First-principles data

With r²SCAN, we obtain for layered hexagonal AlN doped with 33.3 cat% Gd, held flat (clamped to the wurtzite phase's (0001) plane at +1% biaxial strain, one quasi-random Al32Gd16N48 cell) (remark: not checked against measurements) an energy relative to the wurtzite film of 324.4 meV per formula unit.